DFT results

When GdHg₃ [P6₃/mmc] is calculated with DFT (r2SCAN), the volume per atom is 23.9 Å³ per atom.